First-principles data

Q: What does r2SCAN give for GaBi₂TlLi₈O₁₂ in P2?
A: The density ρ is 6.44 g cm⁻³ and the cohesion energy is 4.01 eV per atom.

Q: What does r2SCAN+rVV10 give for Cd₆Mg₂Ca in Immm?
A: The density ρ is 6.21 g cm⁻³, the formation energy with respect to competing phases is 40 meV per atom, the cohesion energy is 1.70 eV per atom and the density of states at the Fermi level is 0.28 per eV per atom.